DFT results

Within r2SCANh, TlAgMg23Cd7O32 (space group Cm) is found to have a cell volume per atom of 12.9 Å³/atom. Within r2SCAN+rVV10, orthorhombic NbNi2Te2 (space group Pnma) is found to have a cell volume per atom of 19.9 Å³/atom.